Task: estimate the PBEsol at r²SCAN's lattice result for the Si_Ga–Mn_Ga complex in wurtzite GaN (P6_3mc) (Cs-symmetric defect, net charge 0).
Answer: mean separation of the defect's silicon atom from 4 neighbouring nitrogen atoms 1.784 Å

Q: What does DFT (r2SCAN) give for Be on Al's site next to Si on Al's site in wurtzite AlN (P63mc) (charge 0, C1 symmetry)?
A: The mean separation of the defect's silicon atom from 4 neighbouring nitrogen atoms is 1.779 Å, the mean separation of the defect's beryllium atom from 3 neighbouring nitrogen atoms is 1.801 Å and the total spin magnetic moment is 0 μ_B.